Calculated properties

Compound; Symmetry; System; Method; Remark; Result
interstitial Au atom in fluorinated silicate glass (SiOF) containing 7% F; -; charge 0, mean over cells; HSE06 on r2SCAN geometries; "not checked against measurements; the glass is a bond-switching model"; diffusion barrier for 10 Å of travel starting at the global-minimum site 0.92 eV
rutile GeO2; P4_2/mnm; aluminum–fluorine defect pair (Al(Ge)–F(O)), charge 0, atom: O with 2 Ge at 1.86 to 1.87 Å and 1 Al at 1.87 Å, 1.9 Å from the defect; HSE06 ΔSCF on r2SCAN geometries; such values missed their lab check; O 1s binding energy shift with respect to the pristine bulk -0.41 eV
gas-phase ion-pair formation e⁻ + Ru(CO)(tBu-dad) → Ru(CO)⁺ + tBu-dad⁻ + e⁻; -; tBu-dad: 1,4-di-tert-butyl-1,4-diazabutadiene; B2GP-PLYP-D3(BJ)//ωB97X-D3(BJ); "not checked against measurements; a ground state's spin is unsure"; 0 K thermochemical threshold energy 10.78 eV
TiSi2; Cmcm; vacancy-mediated osmium diffusion, on Ti's site, paired with a vacancy of Ti, axes a < c < b, rich limits set by the pure elements or spontaneous vacancies, ignoring other compounds; RPBE on r2SCAN geometries; "the same calculation in r2SCAN missed its lab check; an upper bound; diffusion in real samples may be far faster"; "activation energy of diffusion with equilibrium vacancies, Ti-rich 6.21 eV; activation energy of diffusion with equilibrium vacancies, Si-rich 4.84 eV"
surface reaction CCHCHCCHC_ads → CCHCHC_ads + CHC_ads at the Al/Ru-terminated (110) surface of RuAl; -; -; harmonic transition-state theory on optB88-vdW//rev-vdW-DF2; the same calculation in rev-vdW-DF2 missed its lab check on barriers; "200 °C forward rate constant, log10(k/s⁻¹) 2.2; 300 °C forward rate constant, log10(k/s⁻¹) 4.2; 400 °C forward rate constant, log10(k/s⁻¹) 5.6; log10 of the reverse rate coefficient in s⁻¹ per surface site at 300 °C, for unit coverages of the reacting species 2.6"
wurtzite AlN; -; hafnium–vacancy defect pair (Hf(Al)–V(Al)), charge 0, spin 1, about Cs symmetry, nucleus: N with 2 Al at 1.81 Å and 1 Hf at 1.95 Å, 3.31 Å from the atom with the most spin; DFT-HSE06; -; "¹⁴N A-tensor eigenvalue of smallest magnitude 1.38 MHz; intermediate-magnitude principal value of the ¹⁴N hyperfine tensor 1.74 MHz; largest-magnitude principal component of the nitrogen-14 hyperfine interaction 4.72 MHz; core polarisation term of the ¹⁴N isotropic HFCC -1.11 MHz"
free-standing (101) slab of tetragonal (P42/nmc) ZrO2 with 6 cation layers; -; indexed on a 3.6 × 3.6 × 5.2 Å cell, bare, doped with 1 Y for Zr and 1 interstitial H per 45 Å² cell, dopants in the second cation layer; r2SCAN+rVV10; not checked against measurements; "mean effective coordination number (ECoN) of Y 7.9; avg. bond length (Y) 2.350 angstrom; average Bader charge of Y 2.26 e; d_min(Y–H) 2.74 angstrom; average change in bond vectors far from the dopants 0.02 angstrom"
Cl-doped amorphous In-Zn-O (one Cl_O, In:Zn = 2:1); -; at an O site originally bonded to In at 2.05 Å, In at 2.10 Å, In at 2.20 Å, In at 2.34 Å, Fermi level at the conduction band minimum, against ½Cl2 and ½O2; DFT-HSE06; "a learned potential made the glass; not checked against measurements; one site in one model"; E^f (q = +1) 0.89 eV
*CCHCHCHO + *O → *CCHCHCO + *OH on Pt(111); -; -; RPBE//rev-vdW-DF2; not checked against measurements; energy change of the surface reaction, each species adsorbed on its own -0.88 eV
zinc-blende GaSb; F-43m; silicon incorporated on the antimony sublattice, charge -1, Td symmetry; PBEsol at r2SCAN's lattice; -; average Si–Ga bond length (4 bonds of the defect Si, 64-site supercell, single k-point) 2.432 angstrom
SiH3CH3* → SiH2CH3* + H* over Si-terminated TaSi2(10-12) in the presence of 7.9 CH3 per nm²; -; 1.53 nm² cell; harmonic transition-state theory on RPBE//rev-vdW-DF2; "the surface itself rearranges; the layer rearranges into a lower form than its reference; an adsorbed state may be short-lived; the layer has a lower arrangement that the search missed; counts from the reactant's rearranged layer; the top may be too high, as its layer is in a higher form than the reactant's; only an estimate, as no saddle converged; the reactant is unbound in this method, so this means little"; "200 °C forward rate constant, log10(k/s⁻¹) 10.5; 300 °C forward rate constant, log10(k/s⁻¹) 10.9; 400 °C forward rate constant, log10(k/s⁻¹) 11.2"
cubic GaAs; -; gallium–nitrogen defect pair (Ga(As)–N(As)), charge 0, Cs symmetry, local vibrational mode: the 2nd highest of 3; DFT-r2SCAN; "the ground state's spin is unsure; a nearby empty level may soften the modes too much; another spin is lower in r2SCAN"; Δω_harm (¹⁴N → ¹⁵N at the defect N) -14.4 cm-1
migration of Hf atoms through the bulk copper lattice; -; -; DFT-r2SCAN; this method missed its lab check; Arrhenius activation energy for diffusion, including any point-defect formation term 1.65 eV
bare TiN(100); -; "surface Ti atom (bonded to H and 5 N; 0.1 Å below the adsorbate-free surface's top heavy atom; one of 3 alike) beside the adsorbed product of the step SiH3* → SiH2* + H* (earlier: SiH3(NiPr2) dissociates at its bond to NiPr2), coverage 0.86 per nm²"; r2SCAN ΔSCF on r2SCAN+rVV10 geometries; "its lab check passed, but had no case like this; its calibration, in a metal, may not carry over; the product may have lower forms"; Ti 2p3/2 core-level binding energy (CLBE, Fermi-level reference, aligned to one measured peak) 454.80 eV
CH3CH2O adsorbed on Ru(0001) precovered with 11.8 F per nm²; -; 1.02 nm² cell; rev-vdW-DF2; this method missed its lab check on clean surfaces; "formation energy referenced to gas-phase CH4, H2O and H2 1.16 eV; change in adsorption energy relative to the clean surface (positive = weaker binding) 0.46 eV"
monoclinic ZrO2; P2_1/c; osmium incorporated on the zirconium sublattice, charge +3, spin 1/2, about C1 symmetry; r2SCAN on HSE06 geometries; -; "total oxygen spin population 0.36 electrons; total osmium spin population 0.62 electrons; total zirconium spin population 0.02 electrons"
diffusion of the interstitial N along the coincidence interface of tetragonal MoSi2(110) with Ti(0001); -; matched at 4:9 surface cells, rotated by 0.1°, Ti strained by 2.8% and 2.5%; RPBE; "the same calculation in r2SCAN missed its lab check; an idealized interface; the defect probably lies lower away from the interface"; "migration energy along [-111] 1.23 eV; Ea for in-plane migration perpendicular to [-111] 1.23 eV; migration barrier along the easiest direction, referenced to bulk 0.36 eV; migration barrier in the easiest direction minus the bulk's, plus the segregation energy -4.71 eV"
MgZn3Se4; P-43m; germanium incorporated on the selenium sublattice, an ordered alloy; DFT-r2SCAN; this charge state isn't settled; "Bader charge of the Ge atom in charge state +4 0.78 e; Bader charge of the Ge atom in charge state +1 -0.18 e; Bader charge of the Ge atom in charge state 0 -0.59 e; Bader charge of the Ge atom in charge state -1 -0.75 e; Bader charge of the Ge atom in charge state -2 -0.98 e"
the gas-phase protolysis GeCl(OH)3 + H2O → Ge(OH)4 + HCl; -; -; ωB97X-D3(BJ); -; "Δ‡S at 298 K and 1 bar (singlet PES, referenced to separated reactants) -178.0 J/(mol K); zero-point energy correction to the activation enthalpy from separated reactants (singlet pathway) 12.6 kJ mol⁻¹"
rhombohedral LaAlO3; R-3c; lithium at an interstitial site, in the lowest form on its migration path; DFT-PBEsol; "rough, as the host's stress is far from linear; depends on the cell's size; not checked against measurements"; "V_rel (q = +1, EF = VBM) 7.4 Å3; relaxation volume ΔV_rel of the +1 charge state, Fermi energy at the conduction band edge 6.2 Å3"
bare W(110); -; "band of the C-H stretch of CH3 bonded to Si and W (the lower in wavenumber of 2 such; 2 modes per cell) at the reacting site after the step SiMe3(NMe2) → SiMe3* + NMe2*, 1.1 nm² cell"; rev-vdW-DF2; "not checked against measurements; the product may have lower forms"; per-cell infrared absorption intensity for light polarized normal to the surface 0.3 km/mol
otherwise H-covered Si(001)-2×1, with one P atom just under the site; -; reaction SiH2Cl2(g) → SiH2Cl* + Cl* (dissociative adsorption) at the two atoms of one dimer (bare Si and bare Si), 2.36 nm² cell; transition-state theory on rev-vdW-DF2//r2SCAN+rVV10; "r2SCAN+rVV10 missed its lab check on barriers; a lower path may exist"; base-10 logarithm of the rate constant (s⁻¹) at 1000 °C, with the adsorbed state as the initial state 10.7
amorphous InGaZnO_x (In/Ga/Zn molar ratio 10/1/1); -; "O atom (bonded to 3 In; 2.93 Å from the defect) at interstitial H (charge -1; as a hydroxyl; nearest metals In at 2.3 Å, Zn at 2.4 Å, In at 2.5 Å, In at 2.7 Å and In at 2.9 Å)"; DFT-r2SCAN; "such values missed their lab check; a learned potential made the glass; it may ionize in a larger cell; metals trap two of the electrons, and in HSE06 such forms are almost never as stable as charge +1; includes a lasting rearrangement of the glass"; "¹⁷O C_Q 5.33 MHz; EFG tensor asymmetry 0.09"
hydroxylated monoclinic HfO2(001), with 7.6 bridging OH per nm²; -; band of the O-H stretch of OH bonded to two Hf (3 modes per cell) at the reacting site before the step O-H* + MoO2Cl2 → O-MoO2Cl* + HCl, 1.1 nm² cell; rev-vdW-DF2; such values missed their lab check in r2SCAN+rVV10; intensity-weighted mean harmonic frequency 3699 cm-1